Calculated properties

At the r²SCAN level, RaHfSeS2 (space group I4/mcm) shows a high-frequency dielectric constant ε∞ of 8.19.

At the Boltzmann equation in PET-MAD, on a structure that the potential relaxed and DFT didn't level, KIrS2 (space group R-3m) (temperature: 300) shows a wave-like tunneling fraction of κL at room temperature from the Boltzmann transport equation with a machine learning potential of 0.0 %, a 4-phonon scattering normalised by total scattering for heat-transporting modes at room temperature (phonon Boltzmann equation, MLFF) of 18 % and a phonon mean-free-path at a normalised accumulated thermal conductivity of 0.5 at room temperature (Peierls–Boltzmann equation, ML interatomic potential) of 74.9 nm.

At the r²SCAN level, PbSb2S4 (space group R-3m) shows a volume per atom of 25.7 Å3/atom.

According to r²SCAN, Be4IBrF6 (space group C2) has a ρ of 2.91 g/cm^3, a decomposition energy ΔEd (compound minus competing phases) of 28 meV per atom and an atomisation energy per atom of 4.75 eV/atom.